We ran rev-vdW-DF2 on loss of one I atom from adsorbed TaI3 to the surface, forming TaI2* and I*, on Al-terminated Al3Ta(110) (remark: this method puts whole depositions too far uphill) and found that its reaction energy (each species adsorbed separately) is 0.01 eV. We ran PBEsol (partly with r2SCAN force constants) + T-matrix and Boltzmann transport on Al on Si's site in beta-Si3N4 (P63/m) (charge -1, no free-carrier scattering, 1e20 defects/cm³, averaged over directions) (remark: the same calculation in r2SCAN missed its lab check on dopants that give free carriers; the defect's scattering is probably a little low; this method makes the pure crystal's conductivity far too high; a defect's relative effect may be much too large) and found that its reduction of the lattice thermal conductivity at 300 K is 20 %. We ran LAK on r2SCAN geometries on an In atom (bonded to 6 O; 3.93 Å from the defect) at interstitial H (charge +1; as a hydroxyl; nearest metals Zn at 2.4 Å, Zn at 2.6 Å, In at 2.6 Å, In at 2.8 Å and In at 3.0 Å) in amorphous InZnO_x (In/Zn = 1/1) (remark: such values missed their lab check, which had only other elements; a learned potential made the glass) and found that its quadrupole coupling C_Q of ¹¹⁵In is -242 MHz. We ran CCSD(T)//ωB97X-D3(BJ) on the gas-phase dissociative ionization e⁻ + AlH2(NHtBu) → AlH(NHtBu) + H⁺ + 2 e⁻ (remark: not checked against measurements) and found that its thermochemical threshold energy at 0 K is 17.24 eV. We ran CCSD(T)//ωB97X-D3(BJ) on the gas-phase dissociative electron attachment e⁻ + PH(OMe) → PH + OCH3⁻ (remark: not checked against measurements) and found that its thermochemical threshold energy at 0 K is 1.78 eV. We ran HSE06 on r2SCAN geometries on an O atom (of a hydroxyl; neighbours Zn at 2.01 Å (which has 4 O), Zn at 2.06 Å (4 O), In at 2.34 Å (6 O); H at 0.968 Å; 0.97 Å from the defect) at interstitial H (charge -1; as a hydroxyl; nearest metals Zn at 2.6 Å, Zn at 2.7 Å, Zn at 2.8 Å, In at 2.9 Å and In at 3.3 Å) in a-InGaZnO4 model prepared by cooling at 270 K/ps (remark: such values missed their lab check; a learned potential made the glass; metals trap two of the electrons, and in HSE06 such forms are almost never as stable as charge +1; includes a lasting rearrangement of the glass) and found that its quadrupole coupling C_Q of ¹⁷O is -6.70 MHz and its field-gradient asymmetry η is 0.50. When a Cl atom (bonded to Zr, and to Al of the surface; one of 2 alike) of intact adsorbed ZrCl4 on bare Al(111) (coverage 0.91 per nm²) is calculated with r2SCAN+rVV10, the bond length Cl-Zr is 2.58 Å, the bond length Cl-Al (to the surface) is 2.35 Å and the height above the adsorbate-free surface's top heavy atom is 2.7 Å. When Sr4Bi3 (I-43d) (r2SCAN structure) is calculated with r2SCAN + Boltzmann transport with a constant mean free path (remark: this method missed its lab check; without dispersion, so weakly bound layers or chains may lie too far apart), the apparent carrier density from the size of the mean Hall coefficient at 295 K is 0.384 ×10²² cm⁻³ and the Hall mobility at 295 K per nm of mean free path is 3.98 cm²/(V s). We ran r2SCAN+rVV10 on the reaction C6H6 → C6H5* + H* (by C-H scission) on Cu(111) (clean surface) (0.88 nm² of surface per supercell) and found that its C-H distance at the transition state (a bond that the reaction breaks) is 1.77 Å, its lower bound on the transition state's imaginary frequency is 1080 cm-1 and its zero-point correction to the transition-state energy (relative to the separated reactants) is -0.22 eV. When an O atom (bonded to 3 In and 1 Ga; 3.38 Å from the defect) at interstitial H (charge -1; as a hydroxyl; nearest metals In at 2.6 Å, Ga at 2.7 Å, In at 2.7 Å, In at 3.1 Å and Zn at 3.2 Å) in amorphous In-Ga-Zn-O (In:Ga:Zn = 10:1:1) is calculated with r2SCAN meta-GGA (remark: such values missed their lab check; a learned potential made the glass; metals trap two of the electrons, and in HSE06 such forms are almost never as stable as charge +1; includes a lasting rearrangement of the glass; the sign means little, as η is near 1), the quadrupole coupling C_Q of ¹⁷O is -2.17 MHz and the field-gradient asymmetry η is 0.90. We ran PBEsol on r2SCAN geometries on Ru on W's site in WSi2 (I4/mmm) (remark: not checked against measurements; may not be converged with the cell's size) and found that its solution energy (against bulk Ru and bulk W) is 0.44 eV. We ran rev-vdW-DF2 on the reaction IrH(PF3)4(gas) + 1/3 Si3H8(gas) ⟶ IrSi(solid) + 4 PF3(gas) + 11/6 H2(gas) (remark: this method missed its lab check, putting depositions too far uphill) and found that its electronic reaction energy is 0.42 eV, its reaction free energy with each gas at 1 bar (200 °C) is -2.96 eV, its reaction free energy with each gas at 1 bar (300 °C) is -3.59 eV and its reaction free energy with each gas at 1 bar (400 °C) is -4.22 eV.